We ran r2SCAN on r2SCAN+rVV10 geometries on a surface Ta atom (bonded to H and 10 Ta, and to Si of the adsorbate; level with the adsorbate-free surface's top heavy atom) beside reacted SiH2I2 (split into SiH (on Ta), H (on Ta) and 2 × I (on Ta)) on bare Ta(110) surface (surface coverage 0.81 nm⁻²) (remark: other products may be lower) and found that its Bader effective charge of tantalum in the ground state is 0.22 e and its Bader atomic charge q(Ta) in the core-hole final state, hole charge counted is -0.55 e.